## CoFe4Mn2 (R3m, #160)
DFT-PBEsol results
remark: doubtful
density of states within about 0.2 eV of the Fermi level: 1.521 states/eV per atom
spin polarisation near the Fermi level: -5.32 %
largest spin moment on one atom: 1.362 μB

## Sn2Lu (Cmcm, #63), (001) facet, 6.4 Å thick
DFT-PBEsol results
density of states within about 0.2 eV of the Fermi level: 0.700 states/eV per atom